First-principles data

compound  space group  system  theory  remark  highest zone-center phonon frequency [cm-1]  experiment
Ir3PtPd3Al  C2/c  -  GGA-PBEsol  without LO-TO splitting  280  -
hafnium tantalum nitride (Hf3Ta5N8)  Amm2  -  MACE-MPA-0 (machine-learned potential)  without LO-TO splitting  634  -
YTaO4  P-4m2  -  SevenNet-0 (machine-learned potential)  without LO-TO splitting  673  YTaO4 (M fergusonite (monoclinic)): highest zone-centre phonon = 825 cm⁻¹ (Raman-active modes only, Raman spectroscopy)
strontium hafnium selenide (Sr2HfSe4)  I4/mmm  -  PET-MAD-S 1.6 (machine-learned potential)  without LO-TO splitting  242  -
Ca-Li-Au-In compound Ca2LiAuIn4  Amm2  -  PET-OMat-S (machine-learned potential)  without LO-TO splitting  354  -
Au2Ag6Bi  Immm  -  GGA-PBEsol  without LO-TO splitting  166  -
sodium calcium yttrium fluoride (NaCaYF6)  P3  -  PET-MAD-S 1.6 (machine-learned potential)  without LO-TO splitting  434  -
titanium tungsten oxide (TiWO5)  Amm2  -  SevenNet-l3i5 (machine-learned potential)  without LO-TO splitting  845  -
Cs2SH2Br4  I4/mmm  -  GGA-PBEsol  without LO-TO splitting  1494  -
lanthanum lutetium aluminum oxide (La2LuAlO6)  I4/m  -  MACE-MPA-0+D3(BJ) (machine-learned potential)  without LO-TO splitting  727  -
SbB3N4  Amm2  -  GFN1-xTB (tight binding)  without LO-TO splitting  1619  -
Sn-Zn compound SnZn3  Pm-3m  -  SevenNet-0 (machine-learned potential)  without LO-TO splitting  108  -
ordered Ca2Cu4Sn0.5Ge0.5As3  I-42m  -  PET-OMAD-S (machine-learned potential)  without LO-TO splitting  253  -
C6Al2Cl10N2S4  P-1  at 1.5 GPa  rVV10  without LO-TO splitting  1502  -
V-Fe-Co-Pt compound VFeCoPt  Pmmm  -  GGA-PBEsol  doubtful; without LO-TO splitting  244  -
tin sulfide (Sn6S5)  C2/m  -  PET-OMat-S (machine-learned potential)  without LO-TO splitting  217  -
Ba-Ni-Pb compound BaNiPb2  Cmcm  -  SevenNet-l3i5 (machine-learned potential)  without LO-TO splitting  152  -
ordered YSc0.5In0.5N2  C2/m  -  PET-OMat-S+D3(BJ) (machine-learned potential)  without LO-TO splitting  579  -
zirconium cobalt silicide (Zr4CoSi4)  C2/m  -  PET-OMat-S (machine-learned potential)  without LO-TO splitting  399  -
C4H10Br2CuN10  P-1  at 4 GPa  MACE-MPA-0+D3(BJ) (machine-learned potential)  without LO-TO splitting  3468  -
magnesium chloride (MgCl2)  -  two-dimensional (2D) nanosheet  GGA-PBEsol  without LO-TO splitting  396  -
platinum bismuth antimonide (Pt3BiSb2)  Cmcm  -  MACE-MPA-0 (machine-learned potential)  without LO-TO splitting  166  -
palladium ruthenium fluoride (PdRuF6)  P312  -  MACE-MPA-0 (machine-learned potential)  without LO-TO splitting  482  -
GaAl2B2Sb5  R3m  -  PET-MAD-S 1.6 (machine-learned potential)  without LO-TO splitting  585  -
Ce2RhGe  P21/m  -  MACE-MPA-0 (machine-learned potential)  without LO-TO splitting  147  -
Na-Li-Ca-Bi compound Na2Li2CaBi2  R-3m  -  vdW-DF-C09  without LO-TO splitting  342  -
SbPOCl8  Pnma  at 1.5 GPa  HSE06+D3(BJ)  without LO-TO splitting  1173  -
silver gold nickel antimonide (AgAuNiSb)  P3m1  -  PET-OMat-S (machine-learned potential)  without LO-TO splitting  226  -
Mn3Pd4  C2/m  -  PET-OMat-S (machine-learned potential)  not the ground state; without LO-TO splitting  222  -
C16H8N2  P-1  -  r²SCAN+D3(BJ)  without LO-TO splitting  3207  -
Ta2MoGe2Si4  C222  -  PET-OMat-S (machine-learned potential)  without LO-TO splitting  394  -
Cd4MgS3Te2  Cm  -  MACE-MPA-0 (machine-learned potential)  without LO-TO splitting  301  -